Calculated properties

| Crystal | Space group | System | Method | Remark | Result |
|---|---|---|---|---|---|
| gas-phase dissociation AgCl(PMe3) → AgCl + PMe3 | - | - | CCSD(T)//ωB97X-D3(BJ) | not checked against measurements | BDE at 0 K 1.93 eV |
| bare, unpassivated (110) RuAl | - | surface Al atom (bonded to 6 Ru and 4 Al, and to Mg of the adsorbate; 0.1 Å below the adsorbate-free surface's top heavy atom; one of 2 alike) beside intact adsorbed MgCp2, coverage 1.00 per nm² | r2SCAN+rVV10 | partly dissociated, with a bond stretched by over 18%; at best metastable, as a reacted form is lower | smallest bonded Al–Ru distance 2.52 Å; largest bond length d(Al–Ru) 2.60 Å; Al-Al bond length (min) 2.88 Å; maximum Al–Al bond length 3.00 Å; length of the Al-Mg bond to the adsorbed species 3.01 Å |
| COH* → OH* + C* on Al/Cu-terminated θ-CuAl2(101) | - | - | rev-vdW-DF2 | not checked against measurements; the surface itself rearranges | Δ_rE for separately adsorbed species -1.52 eV |
| trigonal W2C | P-31m, no. 162 | substitutional Au impurity at the W site (Au_W) | r²SCAN | not checked against measurements | Au impurity formation energy, referenced to bulk Au and bulk W 2.64 eV |
| Zr(CH3C(CH2)CH3)F3 adsorbed on Al-terminated D023-ZrAl3(110) | - | - | r2SCAN+rVV10//rev-vdW-DF2 | the same calculation in rev-vdW-DF2 missed its lab check | E_f (vs. Zr(s), CH4(g), HF(g), H2(g)) -4.33 eV |
| complex of B-for-Ga and Sc-for-Ga substitutions at a (21-30)-plane 180° domain wall in the wurtzite phase of GaN | - | an IDB* with a kink every 2½ cells, whose step moves those kinks, charge 0, defect at (0.333, 0.667, 0) and (-0.667, -0.333, 0) of the non-polar parent's cell, one defect per 87 Å² of wall | LDA on r2SCAN+rVV10 geometries | not checked against measurements | E_b to the domain wall (positive if attractive) 0.338 eV; unsigned energy difference of the defect between the two domains 0.000 eV |
| 4H-SiC | P6_3mc, no. 186 | substitutional Hg impurity at the Si site (Hg_Si), 4H polytype, charge -1, spin 1/2, on the hexagonal site of Si, about C1 symmetry, nucleus: C with 4 Si at 1.87 to 1.89 Å, 6.41 Å from the atom with the most spin | PBEsol on HSE06 geometries | - | isotropic ¹³C hyperfine coupling constant 8.00 MHz; axial component b of the carbon-13 hyperfine tensor (A∥ = a + 2b) 6.87 MHz; N↑ − N↓ in the atom's Voronoi cell 0.060 electrons |
| Ga(CH3)3 on bare Ag(111) | - | coverage 0.87 per nm², intact | r2SCAN+rVV10 | this method missed its lab check | adsorption energy (negative if bound) -0.82 eV |
| monoclinic ZrO2 | P2_1/c, no. 14 | La-H pair (La_Zr–H_i), charge -1, spin 1/2, about C1 symmetry, nucleus: Zr with 7 O at 2.09 to 2.27 Å, 3.32 Å from the atom with the most spin | r2SCAN on HSE06 geometries | hardly checked against measurements for such a metal; this charge is never the stable one; the orbital term is left out, and may be large; the isotropic part lacks core polarization; in a test radical the isotropic part was over 25% off the all-electron value | axial hyperfine parameter b of ⁹¹Zr (defined by A∥ = a + 2b) -5.10 MHz |
| R3m-phase InGaZnO4 doped on the Zn site at Re/(Re + Zn) = 11.1 at.% (1.4×10²¹ Re atoms/cm³) | - | crystal with Ga and Zn in separate layers, periodic array of neutral dopants, at the undoped r2SCAN lattice, site symmetry 1, no spin-orbit coupling | r²SCAN | not checked against measurements; another form is close in energy, and other methods may prefer it | computed average energy of the lowest in-gap majority-spin Re d state, referenced to the valence band maximum 1.09 eV; computed bottom of the lowest majority-spin Re d level in the gap (above the valence band edge) 1.07 eV; computed upper edge of the lowest majority-spin Re d gap state, relative to the VBM 1.10 eV; fractional occupation of the lowest majority-channel Re d level in the gap 100 %; share on Re of the lowest majority-spin Re d level in the gap 70 % |
| cleavage of CH3CH2OH* into CH3CH2O* and H* on the (111) face of rhodium predosed with 2.5 Me-amd per square nanometre | - | 1.57 nm² cell, Me-amd: N,N'-dimethylacetamidinate | r2SCAN+rVV10//rev-vdW-DF2 | the same calculation in rev-vdW-DF2 missed its lab check on clean surfaces' barriers; the slab's lower magnetic state isn't used | barrier height from the adsorbed reactant to the transition state 0.68 eV; reverse activation barrier from the separately adsorbed products 0.99 eV |
| adsorbate-free cubic-phase TaN(100) with structural distortion | - | C atom (bonded to O and W; one of 4 alike) of intact adsorbed W(CO)6, coverage 0.65 per nm² | r2SCAN on r2SCAN+rVV10 geometries | the thin slab distorts; the surface is metastable, as it has a lower form; a lower magnetic state wasn't used | ground-state Bader charge of C 0.86 e; Bader charge on core-ionised C, counting the hole's positive charge 0.21 e; adsorbate's uptake of Bader electrons in response to core ionisation (overstates the charge transfer) 0.96; range of initial-state C 1s core-level shifts among like atoms (max − min) 0.13 eV |
| gaseous Mo(NtBu)(NH2)2 | - | name: diamido(tert-butylimido)molybdenum | G0W0@ωB97X-D3(BJ)//ωB97X-D3(BJ) | not checked against measurements; a ground state's spin is unsure | ionisation energy of occupied level 1, counted from the highest, degenerate levels grouped 6.1 eV; ionisation energy of occupied level 2, counted from the highest, degenerate levels grouped 9.3 eV; ionisation energy of occupied level 3, counted from the highest, degenerate levels grouped 9.4 eV; ionisation energy of occupied level 4, counted from the highest, degenerate levels grouped 10.1 eV; ionisation energy of occupied level 5, counted from the highest, degenerate levels grouped 10.3 eV; ionisation energy of occupied level 6, counted from the highest, degenerate levels grouped 12.2 eV |
| wurtzite GaN | P63mc | Mn on Ga's site next to interstitial H, net spin 4 μB at charge +1 and 5 μB at charge 0 | HSE | - | ΔQ (+1/0) 1.74 amu^½ Å; ΔR_max between charge states +1 and 0 0.19 Å |
| clean Co(0001) | - | C atom (in CO; bonded to O, and to Co of the surface) of the adsorbed product of the step CCTBA → CO* + C11H10Co2O5* (CCTBA dissociates at its Co-C bond), coverage 1.19 per nm² | r2SCAN ΔSCF on r2SCAN+rVV10 geometries | its lab check passed, but had no case like this; the product may have lower forms | C 1s BE (vs. E_F, one-point calibration to experiment) 285.68 eV |
| bare Ta(110) | - | ordered monolayer of the alkyne C10H18 (R-C≡CH → RCC* + ½ H2, R = octyl), 3.72 molecules per nm², 2 per cell | BEEF-vdW on rev-vdW-DF2 geometries | this kind of calculation missed its lab check; such changes were mostly too negative | ΔWF upon coating -0.93 eV |
| organosilicate glass (SiCOH) with 25% of its bridges as Si-CH2-Si (Si32C16O48H32 model) | - | reaction Si-C + HBr → Si-Br + H-C of one molecule with one Si-C bond, at one 1.85 Å bond picked as typical, with the attacked Si bonded to 2 O and 2 C, and the leaving C to 2 H and 2 Si at angles of 110°, 110° and 111° to the bond, at the transition state | r2SCAN+rVV10 | the glass is a bond-switching model | Bader atomic charge Q of the attacked silicon centre 2.92 e; net Bader charge on the departing C -0.88 e; net Bader charge on the reacting molecule's Br -0.66 e; partial charge (Bader) on the transferred H -0.08 e |
| decomposition of surface-bound Mo(CH2CHCHCH2)3 to surface-bound Mo(CH2CHCHCH2)2(CH2CHCCH2) and H on Mo(110) with 9.1 coadsorbed CO per nm² | - | 1.75 nm² cell | rev-vdW-DF2 | this method missed its lab check on clean surfaces' barriers; any barrier to entering the layer is left out | transition-state level on the energy profile, with the gas-phase reactant as zero 0.08 eV |
| wurtzite ZnO | P6_3mc, no. 186 | Cu-Si pair (Cu_Zn–Si_Zn), in its lowest form at each charge | r²SCAN | not checked against measurements | algebraically smallest eigenvalue of P_ij, the elastic dipole tensor, in the +2 charge state with E_F at the valence-band edge (positive if the crystal expands) -1.4 eV; median eigenvalue of P_ij for q = +2 and E_F = E_v (positive = lattice expansion) 2.9 eV; maximum principal elastic dipole, charge +2, E_F − E_VBM = 0 (positive for expansion) 4.6 eV |
| single Mn atom adsorbed at the B step edge (triangular microfacet) of Au(111) | - | - | transition-state theory on RPBE with r2SCAN+rVV10's prefactor | the same calculation in r2SCAN+rVV10 missed its lab check on barriers; the adatom is metastable, as it's lower once it enters or rearranges the surface; the prefactor is assumed, and may be tenfold off; only a scale, as the barrier is under 3 kT | interlayer mass-transport rate per path, exchange mechanism, downward, at 25 °C 1e+12 s⁻¹; interlayer mass-transport rate per path, exchange mechanism, downward, at 100 °C 1.2e+12 s⁻¹; interlayer mass-transport rate per path, exchange mechanism, downward, at 250 °C 1.5e+12 s⁻¹; interlayer mass-transport rate per path, exchange mechanism, downward, at 400 °C 1.6e+12 s⁻¹ |
| ZrO2(-111) (monoclinic, fluorinated surface, 18.0 F/nm²) | - | reaction Zr(OH)2* + 2 F* → Zr vacancy + ZrF2(OH)2(g) at a top Zr atom (originally bonded to 6 F; already out on the surface, 6.4 Å from its lattice site), in a rebuilt form of the surface, 1.33 nm² cell | RPBE//r2SCAN+rVV10 | not checked against measurements; a state may be metastable; includes a rearrangement of the surface; the surface has many rebuilt forms, and lower ones may exist; the surface is metastable, as it has a lower form | desorption energy (E_des) of the etch product -0.45 eV |
| reaction Ru(cymene)(chd)* + O* → Ru(cyclo[CH2CHCHCHCHCH])(cymene)* + OH* on Ru(10-15) precovered with 5.9 O per nm² | - | 1.69 nm² cell, chd: 1,3-cyclohexadiene, cymene: p-cymene | rev-vdW-DF2 | this method missed its lab check on clean surfaces' barriers; the layer rearranges into a higher form than its reference, and a lower one may exist; an adsorbate's ring lies on the surface, and has nearly left its metal; an adsorbed state may be short-lived; it may split as it lands; the barrier may be far too high, as the path may not begin at the reactant's lowest pose; the search may have missed a lower arrangement of the layer | reaction barrier referenced to the separately adsorbed reactants 1.53 eV |
| hexagonal AlTi2N | P6_3/mmc, no. 194 | (10-10) cleavage, MAX-phase structure | r²SCAN | this method missed its lab check; leaves out plastic flow and lattice trapping | ideal brittle (Griffith) fracture toughness under mode I loading 1.10 MPa m^0.5 |
| rhombohedral LaAlO3 | R-3c | Er on Al's site | r²SCAN | - | N_unpaired (excluding 4f, q = +1) 1; N_unpaired (excluding 4f, q = 0) 0.0 |
| β-Si3N4(0001) surface terminated with 6.0 NH2 and 6.0 NH per nm² | - | band of the rock of NH2 bonded to Si (mixed with the twist of NH2 bonded to Hf and Si; the higher in wavenumber of 2 such; one mode per cell) at the reacting site after the step N-H* + N-Hf(NH2)3* → (N)2Hf(NH2)2* + NH3 (earlier: HfCl4 binds at N-H and loses Cl as HCl, then NH3 replaces the grafted group's Cl with NH2, releasing HCl (three times)), 1.5 nm² cell | GGA-PBEsol | not checked against measurements; the product may have lower forms | integrated IR absorption intensity per cell, polarised along the surface normal 1.2 km/mol |
| amorphous indium gallium zinc oxide with an atomic ratio of In:Ga:Zn = 5:1:3 | - | O atom (neighbours Ga at 1.81 Å (which has 4 O), In at 2.10 Å (6 O), In at 2.27 Å (5 O); 3.37 Å from the defect) at an O vacancy (charge 0; the missing O was bonded to 4 In; nearest metals In at 1.8 Å, In at 1.9 Å, In at 1.9 Å, In at 3.6 Å and In at 3.7 Å), 1 eV broadening, energy scale calibrated to ZnO's measured peak | r2SCAN with half a core hole | such values missed their lab check; a learned potential made the glass | E_onset (O K-edge, σ = 0.25 Mb) 531.56 eV; spectral centroid E_c of the oxygen K-edge absorption in the range 528 to 548 eV 538.69 eV; E_peak (O K-edge XAS, peak 1 of 3) 533.9 eV; E_peak (O K-edge XAS, 2nd of 3 peaks) 537.8 eV; hν at O K-edge XAS peak 3 of 3 547.1 eV |
| Si2N2O | - | recoiling Si atom, sinoite structure, axes c < b < a, bonded to 3 N and 1 O, 200-atom cell at 0 K, kicked about 3° off [001], 12° from pointing at a bonded neighbour, on a line that passes 0.2 Å from the Si atom 4.8 Å ahead | r2SCAN molecular dynamics | this method missed its lab check in oxides; from the kinematics of one head-on collision with a free atom | lowest Xe ion impact energy that can deliver the threshold recoil for any residual damage 37.2 eV; threshold electron energy for any lasting knock-on damage 226 keV |
| β-Ga2O3 | C2/m | Mn on Ga's site, charge -1, spin 5/2, on the Ga site with 6 O at a mean 2.00 Å, about Cs symmetry, nucleus: Ga with 4 O at 1.84 Å, 3.49 Å from the atom with the most spin, mean of 2 alike | DD-PBE0 on HSE06 geometries | - | nuclear quadrupole coupling constant (NQCC) of gallium-69 -15.6 MHz; N↑ − N↓ in the atom's Voronoi cell 0.002 electrons |
| alpha-MoO3 | - | substitutional Au impurity at the Mo site (Au_Mo), with the pure elements as reservoirs | r2SCAN+rVV10 with HSE06 band edges | not checked against measurements | E_form (E_F at midgap) 10.51 eV; defect charge state q (E_F at midgap) 0.00 e |
| amorphous In-Ga-Zn oxide (In:Ga:Zn = 1:1:2) | - | Zn atom (bonded to 4 O; 3.43 Å from the defect) at an O vacancy with one H 3.1 Å away (charge -1; as H on metal; the missing O was bonded to 2 Ga and 1 Zn; the metals nearest to the vacant site are In at 1.8 Å, Zn at 2.1 Å, Ga at 2.7 Å, In at 3.0 Å and Ga at 3.1 Å) | r²SCAN | not checked against measurements; a learned potential made the glass; it may ionize in a larger cell; metals trap two of the electrons, and in HSE06 such forms are almost never as stable as charge +1; without the cell's charged background, about 0.2 eV higher per unit of positive charge; with the core hole its sign may differ | initial-state contribution to the Zn 1s binding energy shift from the average over Zn atoms in the defect-free film -0.41 eV; initial-state zinc 1s core-electron binding energy minus that of the same atom without the defect 0.11 eV |
| gas-phase dissociative ionization e⁻ + AsMe2(tBu) → AsMe(tBu) + CH3⁺ + 2 e⁻ | - | - | CCSD(T)//ωB97X-D3(BJ) | not checked against measurements | thermochemical threshold at 0 K 12.56 eV |
| Ru on Mo's site beside an adatom of H in free-standing monolayer 2H-MoS2 | - | - | HSE | - | maximum stable charge state 1 e; lower limit of the stable charge-state range -1 e |